Calculated properties

According to r²SCAN+rVV10, triclinic Ag2OF3 (space group #2) has a mean net atomic charge of Ag from Bader analysis of 1.05 e, a mean net atomic charge of O from Bader analysis of -0.09 e and a mean net atomic charge of F from Bader analysis of -0.67 e.

According to r²SCAN+SOC, triclinic Ca10Al6Si13N30 (space group #1) has a spin-splitting energy ΔE (VB) of 1 meV and a magnitude of the conduction-band spin splitting of 0.00 meV.

According to r2SCAN, Mg3NiRh2Sn3 (space group P-62m) has a mean net atomic charge of Mg from Bader analysis of 1.59 e, a mean net atomic charge of Ni from Bader analysis of -0.87 e, a mean net atomic charge of Rh from Bader analysis of -1.65 e and a mean net atomic charge of Sn from Bader analysis of -0.20 e.

At the r2SCAN level, monoclinic Bi2MgPtO6 (space group #14) shows a CBM effective mass of 0.80 m_e.

At the r²SCAN+U level, NaLa2NpO6 (space group P21/c) shows an average volume per atom of 15.7 Å³/atom.

According to r2SCAN, tetragonal YCoPdSi2 (space group #119) has a n(Y 4d) per atom summed over filled states of 2.2, a band center ε_4d − EF of occupied Y states of -2.73 eV, a n(Co 3d) per atom summed over filled states of 7.9, a band center ε_3d − EF of occupied Co states of -2.20 eV, a n(Pd 4d) per atom summed over filled states of 9.2 and a band center ε_4d − EF of occupied Pd states of -4.44 eV.

According to r2SCAN, Sc6O2N (space group R-3) has a Sc-3d N(EF) per eV per Sc atom of 0.58, an O-2p N(EF) per eV per O atom of 0.033 and a N-2p N(EF) per eV per N atom of 0.028.

According to r²SCAN+U, monoclinic Zn2Ta2VO8 (space group #15) has an abs(m_spin) on V (SOC) of 2.19 μ_B.